Ta2VSi2C5 (space group P3m1) was studied in r²SCAN, where its volume per atom equals 12.0 A^3/atom.
Within HSEsol, In<sub>2</sub>PdNi (space group P4/mmm, No. 123) (+6.75% shear strain between [001] and [100]) is found to have an electronic density of states near the Fermi level (within about 0.2 eV) of 0.304 states/eV per atom, an avg. Fermi velocity v<sub>F</sub> of 9.833 10⁵ m/s, an energy relative to the unstrained structure of 15.34 meV atom⁻¹ and a τ of 4.734 GPa.
Al<sub>2</sub>B<sub>4</sub>N<sub>3</sub>P<sub>3</sub> (space group C222, No. 21) was studied in PET-OMat-S (machine-learned potential) (remark: without LO-TO splitting), where its highest phonon wavenumber at q = 0 (without LO–TO splitting) equals 875 1/cm.
Within TM, TiBiTe<sub>2</sub> (space group P-6m2, No. 187) is found to have a magnetic moment per atom of 0.09 μB/atom.
Within DSH, Al<sub>3</sub>PAs<sub>2</sub> (space group P3m1, No. 156) (+2% uniaxial strain along [1-100]) is found to have a calculated band gap of 2.12 eV.
NbSi<sub>5</sub>C<sub>6</sub> (space group P3m1, No. 156) was studied in LDA, where its electronic density of states near the Fermi level (within about 0.4 eV) equals 0.227 states/eV per atom.
CuPt-type InAlP<sub>2</sub> (at 4 GPa) was studied in Hartree-Fock, where its calculated band gap equals 7.34 eV. As measured, Al0.5In0.5P (alloy, F-43m) has a smallest direct gap of 2.61 eV (film, 6e+17 carriers per cm³, p-type cladding layer in laser structure, photoreflectance).
Within rSCAN, Rb2AgAlI6 (space group Fm-3m) (remark: doubtful: it includes the strain energy of another functional's geometry) is found to have a ΔH<sub>f</sub> of -1.13 eV atom⁻¹.
Within rVV10, CaInSCl (space group R3m) is found to have a B<sub>0</sub> of 24 GPa.
YPtSb (space group F-43m, No. 216) (-1.5% uniaxial strain along [111]) was studied in PBEsol, where its energy relative to the unstrained structure equals 2.574 meV atom⁻¹ and its σ (uniaxial, tension positive) equals -2.185 GPa.
Within r²SCAN, Mn<sub>2</sub>As (space group P4/nmm, No. 129) (remark: without LO-TO splitting) is found to have a highest phonon wavenumber at q = 0 (without LO–TO splitting) of 266 1/cm.
AgInTe2 (space group I-42d) (+0.75% uniaxial strain along [110]) was studied in DD-RSH-CAM, where its calculated direct band gap equals 1.077 eV. As measured, unstrained AgInTe2 (I-42d) has a smallest direct gap of 1.12 eV (300 K, absorption).
Within r²SCAN+rVV10, GeSi10C (space group P3m1) (-0.75% biaxial strain in the (11-20) plane) is found to have a volume per atom of 18.5 A^3/atom.
Within LDA+SOC, La<sub>2</sub>PSe (space group P4/mmm, No. 123) is found to have a ΔH<sub>f</sub> of -1.85 eV atom⁻¹.
NbSn<sub>3</sub>S<sub>2</sub>Se<sub>6</sub> (space group P3m1, No. 156) was studied in rVV10 (remark: doubtful: it relaxed to a cell whose proportions differ from the given one's by over 8%), where its volume per atom equals 24.4 A^3/atom.
Cu<sub>5</sub>InTe (space group P4/mmm, No. 123) was studied in HSE06, where its volume per atom equals 16.3 A^3/atom.